Relaxed structures from a DFT study of Al at the coincidence interface of Mo(110) with N-terminated WC-type TaN(0001)

They can include metastable forms and reference structures, such as a clean host or a free molecule. Learned potentials proposed many of the starting structures, and made any amorphous part.

A periodic cell (AlMo88N56Ta42), relaxed in r2SCAN with the first 43 atoms held:
187
Lattice="0 7.7175 0 -13.6428 0 0 0.6107 1.8029 22.695" pbc="T T T"
Ta -2.503 2.002 19.205
Ta -5.38 2.527 19.199
Ta -0.578 4.255 19.222
Ta -3.467 4.739 19.202
Ta -6.343 5.292 19.223
Ta -1.54 6.986 19.209
Ta -4.421 7.488 19.194
Ta -7.311 8.058 19.226
Ta 0.396 9.234 19.241
Ta -8.296 3.112 19.259
Ta -11.268 3.704 19.316
Ta -9.288 5.874 19.284
Ta -12.262 6.477 19.276
Ta -10.272 8.638 19.3
N -6.949 1.996 20.497
N -7.91 4.771 20.52
N -5.987 6.945 20.514
N -8.869 7.511 20.513
N -9.873 2.564 20.58
N -13.005 3.226 20.629
N -2.207 3.646 20.614
N -5.044 4.138 20.58
N -0.305 5.943 20.621
N -3.147 6.373 20.606
N -12.034 8.201 20.637
N -1.248 8.647 20.626
N -4.09 9.1 20.596
N -10.993 5.407 20.696
Mo -2.553 1.939 22.058
Mo -5.4 2.187 22.071
Mo -0.736 4.326 22.074
Mo -3.5 4.634 22.053
Mo -12.505 6.724 22.143
Mo -1.613 6.983 22.061
Mo -4.436 7.294 22.051
Mo 0.211 9.377 22.099
Mo -10.798 1.793 22.237
Mo -8.129 2.03 22.219
Mo -9.119 4.539 22.16
Mo -6.352 4.677 22.176
Mo -9.86 7.12 22.222
Mo -7.203 7.239 22.205
Mo -11.783 4.179 22.285
Mo -2.375 1.414 1.626
Mo -7.857 1.488 1.622
Mo -5.09 1.489 1.618
Mo -3.273 4.019 1.61
Mo -6.01 4.066 1.607
Mo -1.46 6.513 1.647
Mo -6.918 6.64 1.625
Mo -4.186 6.617 1.605
Mo -11.495 3.936 1.748
Mo -0.554 3.916 1.678
Mo -8.778 4.034 1.659
Mo -12.414 6.476 1.734
Mo -9.678 6.583 1.735
Mo -13.323 1.324 1.759
Mo -10.587 1.399 1.762
Mo -9.65 2.711 3.939
Mo -6.926 2.764 3.875
Mo -4.206 2.769 3.859
Mo -1.503 2.752 3.922
Mo -13.315 5.288 3.944
Mo -10.561 5.277 3.949
Mo -7.83 5.318 3.897
Mo -5.11 5.346 3.858
Mo -2.392 5.319 3.886
Mo -8.729 7.866 3.932
Mo -6.021 7.923 3.863
Mo -3.296 7.902 3.875
Mo -0.582 7.871 3.929
Mo -12.405 2.708 3.965
Mo -11.482 7.849 3.967
Mo -7.83 1.429 6.115
Mo -5.115 1.464 6.078
Mo -2.387 1.477 6.11
Mo -8.741 3.993 6.136
Mo -6.028 4.015 6.075
Mo -3.322 4.08 6.138
Mo -9.659 6.573 6.143
Mo -6.901 6.56 6.125
Mo -4.196 6.64 6.071
Mo -1.482 6.63 6.137
Mo -10.573 1.423 6.153
Mo -13.317 1.462 6.168
Mo -11.493 4.007 6.166
Mo -0.575 4.036 6.152
Mo -12.403 6.585 6.166
Mo -9.653 2.638 8.348
Mo -4.194 2.777 8.286
Al -5.063 5.365 8.31
Mo -8.756 7.789 8.332
Mo -6.051 7.899 8.343
Mo -3.308 7.996 8.334
Mo -12.363 2.707 8.412
Mo -6.92 2.685 8.355
Mo -1.481 2.834 8.393
Mo -10.556 5.219 8.367
Mo -7.85 5.232 8.357
Mo -13.293 5.327 8.412
Mo -2.353 5.409 8.364
Mo -11.459 7.811 8.395
Mo -0.551 7.942 8.412
Mo -10.271 1.027 10.642
Mo -13.164 1.431 10.633
Mo -2.411 1.787 10.605
Mo -5.339 2.487 10.642
Mo -11.234 3.751 10.638
Mo -0.484 4.104 10.62
Mo -3.463 4.499 10.59
Mo -6.398 5.337 10.641
Mo -9.306 6.006 10.644
Mo -12.208 6.452 10.638
Mo -1.462 6.813 10.608
Mo -4.371 7.371 10.622
Mo -8.325 3.22 10.658
Mo -7.356 8.157 10.651
N -4.105 1.36 11.999
N -2.145 3.581 12.009
N -5.111 4.171 12.034
N -3.123 6.32 12.013
N -6.097 6.978 12.042
N -1.151 8.555 12.046
N -7.07 2.047 12.067
N -9.957 2.632 12.071
N -12.852 3.106 12.065
N -8.025 4.837 12.054
N -10.919 5.373 12.068
N -0.186 5.828 12.052
N -9 7.596 12.07
N -11.884 8.102 12.068
Ta -2.484 1.959 13.437
Ta -3.461 4.714 13.433
Ta -1.507 6.928 13.445
Ta -4.439 7.476 13.439
Ta -13.199 1.451 13.468
Ta -5.418 2.538 13.45
Ta -8.339 3.14 13.479
Ta -11.254 3.688 13.482
Ta -0.532 4.189 13.454
Ta -6.389 5.315 13.458
Ta -9.311 5.902 13.48
Ta -12.226 6.428 13.475
Ta -7.369 8.089 13.47
Ta -10.284 8.657 13.484
N -4.108 1.431 14.877
N -7.038 2.013 14.909
N -9.961 2.581 14.935
N -12.874 3.114 14.918
N -2.157 3.638 14.88
N -5.086 4.196 14.886
N -8.012 4.779 14.921
N -10.932 5.333 14.934
N -0.205 5.858 14.904
N -3.132 6.389 14.877
N -6.061 6.961 14.896
N -8.989 7.539 14.929
N -11.903 8.083 14.927
N -1.181 8.606 14.891
Ta -2.484 1.994 16.321
Ta -5.408 2.544 16.326
Ta -0.536 4.214 16.342
Ta -3.458 4.746 16.318
Ta -6.384 5.306 16.34
Ta -1.51 6.962 16.33
Ta -4.432 7.501 16.318
Ta 0.438 1.466 16.358
Ta -8.336 3.116 16.368
Ta -11.258 3.677 16.39
Ta -9.311 5.877 16.38
Ta -12.231 6.431 16.375
Ta -7.36 8.069 16.351
Ta -10.286 8.637 16.386
N -4.1 1.435 17.746
N -3.132 6.4 17.749
N -7.024 2.001 17.767
N -9.961 2.572 17.827
N -12.886 3.141 17.805
N -2.164 3.655 17.759
N -5.073 4.192 17.754
N -8.003 4.766 17.788
N -10.941 5.335 17.837
N -0.218 5.887 17.786
N -6.044 6.952 17.756
N -8.984 7.524 17.803
N -11.915 8.1 17.818
N -1.191 8.63 17.77

A periodic cell (AlMo88N56Ta42), relaxed in r2SCAN with the first 43 atoms held:
187
Lattice="0 7.7175 0 -13.6428 0 0 0.6107 1.8029 22.695" pbc="T T T"
Ta -2.503 2.002 19.205
Ta -5.38 2.527 19.199
Ta -0.578 4.255 19.222
Ta -3.467 4.739 19.202
Ta -6.343 5.292 19.223
Ta -1.54 6.986 19.209
Ta -4.421 7.488 19.194
Ta -7.311 8.058 19.226
Ta 0.396 9.234 19.241
Ta -8.296 3.112 19.259
Ta -11.268 3.704 19.316
Ta -9.288 5.874 19.284
Ta -12.262 6.477 19.276
Ta -10.272 8.638 19.3
N -6.949 1.996 20.497
N -7.91 4.771 20.52
N -5.987 6.945 20.514
N -8.869 7.511 20.513
N -9.873 2.564 20.58
N -13.005 3.226 20.629
N -2.207 3.646 20.614
N -5.044 4.138 20.58
N -0.305 5.943 20.621
N -3.147 6.373 20.606
N -12.034 8.201 20.637
N -1.248 8.647 20.626
N -4.09 9.1 20.596
N -10.993 5.407 20.696
Mo -2.553 1.939 22.058
Mo -5.4 2.187 22.071
Mo -0.736 4.326 22.074
Mo -3.5 4.634 22.053
Mo -12.505 6.724 22.143
Mo -1.613 6.983 22.061
Mo -4.436 7.294 22.051
Mo 0.211 9.377 22.099
Mo -10.798 1.793 22.237
Mo -8.129 2.03 22.219
Mo -9.119 4.539 22.16
Mo -6.352 4.677 22.176
Mo -9.86 7.12 22.222
Mo -7.203 7.239 22.205
Mo -11.783 4.179 22.285
Mo -2.38 1.42 1.637
Mo -7.857 1.498 1.623
Mo -5.096 1.501 1.612
Mo -3.277 4.032 1.607
Mo -6.009 4.074 1.611
Mo -1.461 6.527 1.64
Mo -6.921 6.648 1.625
Mo -4.187 6.628 1.602
Mo -11.498 3.943 1.747
Mo -0.562 3.926 1.682
Mo -8.788 4.039 1.653
Mo -12.421 6.486 1.738
Mo -9.678 6.594 1.738
Mo -13.323 1.332 1.757
Mo -10.592 1.409 1.76
Mo -9.646 2.728 3.94
Mo -6.935 2.789 3.874
Mo -4.211 2.789 3.862
Mo -1.497 2.762 3.911
Mo -13.319 5.305 3.942
Mo -7.833 5.336 3.889
Mo -2.41 5.349 3.9
Mo -5.114 5.366 3.864
Mo -8.743 7.894 3.923
Mo -6.024 7.94 3.858
Mo -3.302 7.921 3.876
Mo -0.59 7.89 3.936
Mo -12.41 2.729 3.967
Mo -10.569 5.298 3.95
Mo -11.486 7.867 3.967
Mo -7.814 1.443 6.138
Mo -5.113 1.517 6.071
Mo -2.397 1.518 6.117
Mo -8.746 4.03 6.13
Mo -6.029 4.056 6.074
Mo -3.295 4.08 6.099
Mo -9.66 6.595 6.137
Mo -6.938 6.611 6.088
Mo -1.489 6.644 6.138
Mo -4.236 6.675 6.126
Mo -13.321 1.481 6.168
Mo -10.582 1.46 6.151
Mo -11.494 4.031 6.158
Mo -0.592 4.073 6.162
Mo -12.415 6.616 6.169
Mo -9.667 2.684 8.341
Mo -4.22 2.875 8.304
Mo -7.84 5.296 8.344
Mo -5.111 5.347 8.28
Al -5.996 7.945 8.328
Mo -3.275 8.027 8.338
Mo -12.376 2.729 8.406
Mo -6.972 2.781 8.369
Mo -1.474 2.863 8.405
Mo -13.285 5.347 8.416
Mo -10.563 5.256 8.365
Mo -2.403 5.465 8.381
Mo -11.467 7.842 8.383
Mo -8.769 7.845 8.35
Mo -0.575 7.971 8.411
Mo -10.262 1.025 10.642
Mo -13.162 1.431 10.634
Mo -2.423 1.797 10.601
Mo -5.328 2.438 10.625
Mo -11.229 3.744 10.641
Mo -0.477 4.123 10.624
Mo -3.377 4.526 10.614
Mo -6.31 5.287 10.643
Mo -12.193 6.459 10.635
Mo -1.445 6.798 10.614
Mo -4.425 7.249 10.603
Mo -8.33 3.197 10.654
Mo -9.285 5.97 10.656
Mo -7.364 8.103 10.65
N -4.099 1.345 12.006
N -7.065 2.021 12.05
N -2.116 3.564 12.037
N -5.086 4.124 12.006
N -3.109 6.314 12.004
N -1.15 8.55 12.044
N -9.957 2.617 12.072
N -12.845 3.105 12.066
N -8.032 4.803 12.075
N -10.914 5.364 12.07
N -0.172 5.824 12.06
N -6.084 6.938 12.051
N -8.986 7.585 12.059
N -11.878 8.099 12.067
Ta -2.476 1.946 13.438
Ta -5.409 2.512 13.443
Ta -3.454 4.7 13.437
Ta -1.499 6.921 13.447
Ta -4.43 7.462 13.436
Ta -13.192 1.443 13.467
Ta -8.335 3.123 13.477
Ta -11.248 3.678 13.484
Ta -0.523 4.182 13.46
Ta -6.387 5.293 13.458
Ta -9.304 5.887 13.484
Ta -12.218 6.423 13.476
Ta -7.358 8.07 13.467
Ta -10.276 8.645 13.483
N -4.103 1.419 14.876
N -7.031 1.998 14.906
N -9.956 2.571 14.935
N -12.868 3.107 14.92
N -2.151 3.629 14.884
N -5.08 4.18 14.882
N -8.008 4.765 14.921
N -10.926 5.325 14.935
N -0.199 5.853 14.907
N -3.126 6.38 14.877
N -6.057 6.948 14.895
N -8.982 7.53 14.929
N -11.897 8.076 14.928
N -1.175 8.598 14.893
Ta -2.481 1.987 16.322
Ta -5.405 2.535 16.324
Ta -0.532 4.209 16.345
Ta -3.455 4.738 16.319
Ta -6.38 5.297 16.34
Ta -1.506 6.956 16.331
Ta -4.429 7.493 16.317
Ta -7.356 8.061 16.35
Ta -13.201 1.46 16.358
Ta -8.332 3.107 16.368
Ta -11.254 3.672 16.391
Ta -9.307 5.87 16.381
Ta -12.227 6.426 16.376
Ta -10.281 8.631 16.386
N -4.099 1.431 17.746
N -3.13 6.396 17.749
N -7.021 1.997 17.766
N -9.959 2.569 17.827
N -12.884 3.139 17.806
N -2.162 3.652 17.759
N -5.071 4.188 17.753
N -8.001 4.761 17.788
N -10.939 5.331 17.838
N -0.216 5.885 17.786
N -6.042 6.947 17.755
N -8.982 7.52 17.803
N -11.913 8.097 17.818
N -1.19 8.627 17.77

A periodic cell (AlMo88N56Ta42), relaxed in r2SCAN with the first 43 atoms held:
187
Lattice="0 7.7175 0 -13.6428 0 0 0.6107 1.8029 22.695" pbc="T T T"
Ta -2.503 2.002 19.205
Ta -5.38 2.527 19.199
Ta -0.578 4.255 19.222
Ta -3.467 4.739 19.202
Ta -6.343 5.292 19.223
Ta -1.54 6.986 19.209
Ta -4.421 7.488 19.194
Ta -7.311 8.058 19.226
Ta 0.396 9.234 19.241
Ta -8.296 3.112 19.259
Ta -11.268 3.704 19.316
Ta -9.288 5.874 19.284
Ta -12.262 6.477 19.276
Ta -10.272 8.638 19.3
N -6.949 1.996 20.497
N -7.91 4.771 20.52
N -5.987 6.945 20.514
N -8.869 7.511 20.513
N -9.873 2.564 20.58
N -13.005 3.226 20.629
N -2.207 3.646 20.614
N -5.044 4.138 20.58
N -0.305 5.943 20.621
N -3.147 6.373 20.606
N -12.034 8.201 20.637
N -1.248 8.647 20.626
N -4.09 9.1 20.596
N -10.993 5.407 20.696
Mo -2.553 1.939 22.058
Mo -5.4 2.187 22.071
Mo -0.736 4.326 22.074
Mo -3.5 4.634 22.053
Mo -12.505 6.724 22.143
Mo -1.613 6.983 22.061
Mo -4.436 7.294 22.051
Mo 0.211 9.377 22.099
Mo -10.798 1.793 22.237
Mo -8.129 2.03 22.219
Mo -9.119 4.539 22.16
Mo -6.352 4.677 22.176
Mo -9.86 7.12 22.222
Mo -7.203 7.239 22.205
Mo -11.783 4.179 22.285
Mo -2.371 1.399 1.63
Mo -7.847 1.481 1.627
Mo -5.091 1.48 1.613
Mo -3.271 4.006 1.613
Mo -6.007 4.056 1.605
Mo -1.455 6.507 1.635
Mo -6.919 6.628 1.625
Mo -4.18 6.605 1.609
Mo -11.49 3.925 1.745
Mo -0.555 3.903 1.686
Mo -8.78 4.023 1.656
Mo -12.414 6.47 1.736
Mo -9.673 6.574 1.736
Mo -13.315 1.311 1.756
Mo -10.586 1.391 1.763
Mo -9.642 2.688 3.937
Mo -6.925 2.745 3.882
Mo -4.202 2.746 3.853
Mo -1.484 2.72 3.907
Mo -13.311 5.268 3.939
Mo -10.56 5.258 3.948
Mo -7.817 5.288 3.904
Mo -5.107 5.325 3.863
Mo -2.389 5.303 3.885
Mo -8.735 7.848 3.93
Mo -6.012 7.896 3.866
Mo -3.293 7.879 3.872
Mo -0.589 7.861 3.941
Mo -12.402 2.691 3.969
Mo -11.478 7.827 3.966
Mo -7.823 1.391 6.126
Mo -5.116 1.417 6.075
Mo -2.412 1.477 6.148
Mo -8.74 3.97 6.139
Mo -5.992 3.961 6.107
Mo -3.278 4.044 6.075
Mo -9.651 6.535 6.142
Mo -6.92 6.545 6.095
Mo -4.202 6.584 6.092
Mo -1.476 6.592 6.132
Mo -13.301 1.424 6.161
Mo -10.572 1.399 6.159
Mo -11.483 3.977 6.163
Mo -0.569 4.025 6.155
Mo -12.399 6.567 6.168
Mo -9.648 2.6 8.348
Al -4.124 2.78 8.296
Mo -7.844 5.177 8.329
Mo -5.127 5.298 8.311
Mo -8.747 7.743 8.334
Mo -6.012 7.788 8.343
Mo -3.285 7.917 8.321
Mo -6.926 2.622 8.377
Mo -12.367 2.684 8.409
Mo -1.423 2.785 8.383
Mo -10.546 5.183 8.38
Mo -13.269 5.303 8.415
Mo -2.396 5.382 8.366
Mo -11.445 7.789 8.399
Mo -0.558 7.91 8.404
Mo -10.271 1.036 10.638
Mo -13.167 1.416 10.629
Mo -2.482 1.778 10.578
Mo -5.418 2.568 10.63
Mo -8.345 3.255 10.645
Mo -11.248 3.749 10.64
Mo -0.498 4.115 10.617
Mo -3.415 4.618 10.625
Mo -6.376 5.396 10.645
Mo -9.313 6.016 10.642
Mo -12.206 6.451 10.638
Mo -1.445 6.798 10.61
Mo -4.382 7.384 10.641
Mo -7.353 8.178 10.656
N -4.13 1.404 12.014
N -7.057 2.084 12.044
N -2.148 3.588 12.024
N -5.122 4.216 12.033
N -3.123 6.33 12.009
N -1.178 8.57 12.016
N -9.96 2.642 12.068
N -12.862 3.108 12.059
N -8.041 4.852 12.066
N -10.923 5.378 12.069
N -0.184 5.833 12.056
N -6.1 7.008 12.058
N -8.997 7.612 12.069
N -11.888 8.104 12.067
Ta -2.491 1.971 13.432
Ta -5.417 2.559 13.447
Ta -3.467 4.728 13.441
Ta -1.512 6.939 13.444
Ta -4.445 7.503 13.445
Ta -13.205 1.457 13.462
Ta -8.343 3.156 13.474
Ta -11.259 3.694 13.48
Ta -0.537 4.195 13.454
Ta -6.401 5.335 13.463
Ta -9.317 5.915 13.482
Ta -12.231 6.436 13.475
Ta -7.371 8.108 13.47
Ta -10.287 8.668 13.482
N -4.113 1.446 14.879
N -7.04 2.027 14.908
N -9.964 2.589 14.933
N -12.877 3.119 14.916
N -2.16 3.646 14.882
N -5.089 4.209 14.889
N -8.018 4.79 14.921
N -10.936 5.34 14.934
N -0.209 5.866 14.903
N -3.135 6.401 14.879
N -6.065 6.977 14.899
N -8.992 7.55 14.928
N -11.906 8.09 14.925
N -1.185 8.615 14.887
Ta -2.486 2.001 16.321
Ta -5.411 2.553 16.326
Ta -0.538 4.219 16.342
Ta -3.461 4.753 16.32
Ta -6.387 5.315 16.341
Ta -1.512 6.968 16.329
Ta -4.435 7.51 16.32
Ta 0.436 1.47 16.356
Ta -8.339 3.123 16.367
Ta -11.26 3.682 16.389
Ta -9.314 5.883 16.38
Ta -12.234 6.436 16.374
Ta -7.363 8.078 16.351
Ta -10.288 8.644 16.385
N -4.101 1.44 17.747
N -3.132 6.404 17.75
N -7.025 2.006 17.767
N -9.962 2.576 17.826
N -12.888 3.144 17.805
N -2.165 3.658 17.759
N -5.074 4.197 17.755
N -8.005 4.77 17.789
N -10.943 5.337 17.837
N -0.219 5.89 17.785
N -6.046 6.956 17.756
N -8.986 7.528 17.803
N -11.916 8.103 17.817
N -1.192 8.633 17.77

A periodic cell (AlMo88N56Ta42), relaxed in r2SCAN with the first 43 atoms held:
187
Lattice="0 7.7175 0 -13.6428 0 0 0.6107 1.8029 22.695" pbc="T T T"
Ta -2.503 2.002 19.205
Ta -5.38 2.527 19.199
Ta -0.578 4.255 19.222
Ta -3.467 4.739 19.202
Ta -6.343 5.292 19.223
Ta -1.54 6.986 19.209
Ta -4.421 7.488 19.194
Ta -7.311 8.058 19.226
Ta 0.396 9.234 19.241
Ta -8.296 3.112 19.259
Ta -11.268 3.704 19.316
Ta -9.288 5.874 19.284
Ta -12.262 6.477 19.276
Ta -10.272 8.638 19.3
N -6.949 1.996 20.497
N -7.91 4.771 20.52
N -5.987 6.945 20.514
N -8.869 7.511 20.513
N -9.873 2.564 20.58
N -13.005 3.226 20.629
N -2.207 3.646 20.614
N -5.044 4.138 20.58
N -0.305 5.943 20.621
N -3.147 6.373 20.606
N -12.034 8.201 20.637
N -1.248 8.647 20.626
N -4.09 9.1 20.596
N -10.993 5.407 20.696
Mo -2.553 1.939 22.058
Mo -5.4 2.187 22.071
Mo -0.736 4.326 22.074
Mo -3.5 4.634 22.053
Mo -12.505 6.724 22.143
Mo -1.613 6.983 22.061
Mo -4.436 7.294 22.051
Mo 0.211 9.377 22.099
Mo -10.798 1.793 22.237
Mo -8.129 2.03 22.219
Mo -9.119 4.539 22.16
Mo -6.352 4.677 22.176
Mo -9.86 7.12 22.222
Mo -7.203 7.239 22.205
Mo -11.783 4.179 22.285
Mo -2.368 1.388 1.632
Mo -7.85 1.471 1.624
Mo -5.088 1.471 1.609
Mo -6.006 4.046 1.606
Mo -3.267 3.996 1.614
Mo -1.452 6.492 1.639
Mo -6.909 6.621 1.63
Mo -4.181 6.598 1.603
Mo -11.49 3.919 1.746
Mo -0.55 3.897 1.676
Mo -8.775 4.016 1.656
Mo -12.408 6.458 1.732
Mo -9.673 6.568 1.737
Mo -13.316 1.301 1.761
Mo -10.581 1.382 1.761
Mo -9.643 2.67 3.937
Mo -6.911 2.717 3.888
Mo -4.199 2.726 3.857
Mo -1.482 2.707 3.905
Mo -10.556 5.239 3.948
Mo -13.315 5.257 3.949
Mo -7.823 5.271 3.899
Mo -5.098 5.298 3.866
Mo -2.385 5.28 3.881
Mo -8.728 7.826 3.928
Mo -0.568 7.83 3.924
Mo -6.014 7.88 3.869
Mo -3.289 7.858 3.863
Mo -12.398 2.674 3.965
Mo -11.476 7.812 3.97
Mo -7.82 1.371 6.131
Mo -5.081 1.367 6.105
Mo -2.364 1.441 6.079
Mo -8.734 3.936 6.135
Mo -6.015 3.947 6.074
Mo -3.287 3.985 6.106
Mo -9.65 6.513 6.146
Mo -6.909 6.512 6.108
Mo -4.205 6.535 6.078
Mo -13.295 1.415 6.165
Mo -10.563 1.371 6.158
Mo -11.479 3.96 6.164
Mo -0.567 3.99 6.153
Mo -12.384 6.532 6.161
Mo -1.496 6.588 6.161
Mo -6.928 2.576 8.343
Mo -4.203 2.712 8.287
Mo -7.841 5.136 8.326
Mo -5.096 5.204 8.318
Mo -8.741 7.707 8.334
Al -3.201 7.902 8.293
Mo -9.639 2.564 8.36
Mo -12.347 2.664 8.415
Mo -1.48 2.757 8.387
Mo -10.535 5.164 8.383
Mo -13.276 5.268 8.412
Mo -2.372 5.319 8.357
Mo -6.011 7.735 8.383
Mo -11.445 7.762 8.4
Mo -0.499 7.872 8.399
Mo -10.287 1.039 10.639
Mo -13.178 1.423 10.626
Mo -2.456 1.877 10.627
Mo -5.396 2.622 10.642
Mo -8.352 3.274 10.645
Mo -11.246 3.749 10.64
Mo -0.486 4.098 10.618
Mo -3.427 4.587 10.636
Mo -6.38 5.415 10.648
Mo -9.313 6.028 10.639
Mo -12.211 6.441 10.636
Mo -1.508 6.792 10.58
Mo -4.441 7.513 10.626
Mo -7.376 8.218 10.648
N -4.144 1.453 12.024
N -2.149 3.595 12.022
N -5.127 4.248 12.048
N -0.212 5.845 12.025
N -3.153 6.368 12.008
N -6.09 7.043 12.036
N -1.178 8.579 12.037
N -7.08 2.103 12.063
N -9.963 2.65 12.069
N -12.863 3.114 12.062
N -8.039 4.869 12.067
N -10.927 5.383 12.067
N -9.002 7.623 12.067
N -11.898 8.107 12.062
Ta -2.496 1.985 13.445
Ta -3.474 4.753 13.443
Ta -1.521 6.95 13.437
Ta -4.446 7.522 13.441
Ta -13.212 1.463 13.463
Ta -5.431 2.582 13.456
Ta -8.351 3.171 13.477
Ta -11.265 3.702 13.481
Ta -0.542 4.205 13.454
Ta -6.404 5.355 13.462
Ta -9.322 5.927 13.481
Ta -12.238 6.442 13.47
Ta -7.375 8.124 13.467
Ta -10.294 8.674 13.481
N -4.117 1.458 14.884
N -7.047 2.039 14.91
N -9.97 2.597 14.934
N -12.882 3.126 14.915
N -2.164 3.658 14.884
N -5.093 4.225 14.892
N -8.022 4.802 14.922
N -10.94 5.347 14.932
N -0.215 5.875 14.898
N -3.141 6.416 14.878
N -6.068 6.991 14.898
N -8.996 7.559 14.928
N -11.911 8.095 14.924
N -1.189 8.623 14.89
Ta -2.489 2.008 16.324
Ta -5.414 2.562 16.329
Ta -0.541 4.226 16.342
Ta -3.463 4.762 16.322
Ta -6.39 5.324 16.342
Ta -1.515 6.975 16.328
Ta -4.438 7.518 16.32
Ta 0.433 1.476 16.356
Ta -8.342 3.13 16.368
Ta -11.264 3.688 16.389
Ta -9.317 5.89 16.38
Ta -12.237 6.441 16.372
Ta -7.366 8.086 16.351
Ta -10.291 8.649 16.385
N -4.103 1.444 17.748
N -3.134 6.408 17.75
N -7.027 2.01 17.768
N -9.964 2.579 17.827
N -12.889 3.147 17.805
N -2.166 3.663 17.76
N -5.076 4.202 17.755
N -8.007 4.774 17.789
N -10.944 5.341 17.837
N -0.221 5.893 17.785
N -6.047 6.961 17.756
N -8.987 7.532 17.803
N -11.918 8.105 17.817
N -1.194 8.636 17.77
